Computed values

## Nb5Au2 (space group I4/mmm, #139)
DFT-r2SCAN results
DOS at EF with SOC: 0.93 per eV per atom

## LaTaVGe2 (space group I-4m2, #119)
DFT-r2SCAN results
DOS at EF with SOC: 0.45 per eV per atom